With r2SCAN, we obtain for the (112) surface of ClCsF₃Sb [I-42m] (terminated by a half-occupied layer of Cl, with Cs beneath, from the bulk band edges) an electron affinity (EA) of 1.89 eV.